Computed values

| Crystal | Symmetry | System | Method | Remark | Result |
|---|---|---|---|---|---|
| Cd5Zn2S6Se | No. 160 | neutral Cd vacancy (V_Cd) (site 2 of 5), 42-atom cell | r2SCAN | doubtful: the moment doesn't fit the electron count, so bands are partly filled on this k-mesh | calculated largest gap near E_F 1.330 eV; calculated gap between the highest occupied and lowest unoccupied levels 0.000 eV |
| LaCoC | No. 131 | neutral La vacancy (V_La), 24-atom cell | PBEsol | doubtful | electronic DOS in a window of about ±0.4 eV centered on the Fermi energy 0.745 states/eV per atom |
| Sc2Fe3Cu | No. 194 | (10-10) slab, 12.5 Å film | r2SCAN | - | electronic DOS in a window of about ±0.2 eV centered on the Fermi energy 0.816 states/eV per atom; spin polarization P close to the Fermi level -38.71 %; max. atomic spin moment m_s 2.824 μ_B |
| NbNiSi | P4/nmm | (100) surface, 3.5 Å film | LDA | doubtful: it includes the strain energy of another functional's geometry | surface energy σ 2.87 J/m² |